First-principles data

## rhombohedral ordered Rb<sub>0.5</sub>Na<sub>0.5</sub>MgF<sub>3</sub> (space group R3, no. 146)
DFT-PBEsol results
remark: without LO-TO splitting
top optical phonon: 484 cm-1